BaCoSeSO8 (No. 8)
functional: PBEsol+DMFT
largest lasting moment of a d shell in the paramagnet: 2.866 μB
largest instantaneous moment of a d shell: 2.892 μB

TiRhCo4 (No. 216)
functional: PBEsol+DMFT
largest lasting moment of a d shell in the paramagnet: 0.666 μB
largest instantaneous moment of a d shell: 1.606 μB

Nb2WB6 (No. 166)
functional: PBEsol+DMFT
largest lasting moment of a d shell in the paramagnet: 0.094 μB
largest instantaneous moment of a d shell: 1.678 μB
mass enhancement of the quasiparticles: 1.038

Y2Cu2Te (P-6m2), Fe substituting for Cu (site 2 of 2), 1 in 12
functional: PBEsol+DMFT
largest lasting moment of a d shell in the paramagnet: 1.163 μB
largest instantaneous moment of a d shell: 2.055 μB

Ba2MnO4 (No. 139), point defect Cs(Ba), 1 in 10
functional: PBEsol+DMFT
remark: not the ground state
largest lasting moment of a d shell in the paramagnet: 2.882 μB
largest instantaneous moment of a d shell: 3.117 μB

tavorite LiNiSO4F
functional: PBEsol+DMFT
largest lasting moment of a d shell in the paramagnet: 1.904 μB
largest instantaneous moment of a d shell: 1.929 μB

Ti3C2N (No. 12)
functional: PBEsol+DMFT
largest lasting moment of a d shell in the paramagnet: 0.070 μB
largest instantaneous moment of a d shell: 1.479 μB

V2AlC MAX phase (No. 194)
functional: PBEsol+DMFT
largest lasting moment of a d shell in the paramagnet: 0.130 μB
largest instantaneous moment of a d shell: 1.787 μB

α-FeSi2, point defect Os(Fe), 1 in 8
functional: PBEsol+DMFT
largest lasting moment of a d shell in the paramagnet: 0.250 μB
largest instantaneous moment of a d shell: 1.579 μB

D019 Ni3In (10-10), 4.6 Å film
functional: PBEsol+DMFT
largest lasting moment of a d shell in the paramagnet: 0.378 μB
largest instantaneous moment of a d shell: 1.023 μB
mass enhancement of the quasiparticles: 2.252

MnPt2Al4 (No. 166)
functional: PBEsol+DMFT
largest lasting moment of a d shell in the paramagnet: 2.227 μB
largest instantaneous moment of a d shell: 2.721 μB

purpurite (MnPO4), point defect Ti(Mn), 25% Ti
functional: PBEsol+DMFT
remark: not the ground state
largest lasting moment of a d shell in the paramagnet: 4.802 μB
largest instantaneous moment of a d shell: 4.822 μB